First-principles data

r2SCAN meta-GGA predicts that a (001)-oriented surface of LaPd6Te2 in I4mm has an O adsorption energy (r2SCAN) of 1.88 eV, a ΔE_ads(CO) at the r²SCAN level of -1.14 eV and a r2SCAN adsorption energy of O relative to that of CO of 3.022 eV.

r2SCAN meta-GGA gives a (114)-oriented surface of Mn3Co4Al in I4/mmm an O adsorption energy (r2SCAN) of -1.10 eV, a C adsorption energy (r2SCAN) of 1.19 eV and an E_ads(C) − E_ads(O) (r2SCAN) of 2.29 eV.